First-principles data

KCuCl3 (Pm-3m, #221), keeping the KCdCl3 lattice by GGA-PBE -> magnetic moment per atom 0.00 Bohr magnetons per atom
HfSi3C4 (P3m1, #156) by PET-OMat-S (machine-learned potential) -> K0 179 GPa
Ta2NbGe3 (P-3m1) by WC -> mean atomic volume 17.8 A^3/atom
IrCoAl2 (Fm-3m) by GGA-PBE -> ρ 9.900 g/cm^3, mean NN distance 2.552 Å, cell length a 5.894 Å, average of the 8 shortest interatomic distances from the Ir site 2.552 Å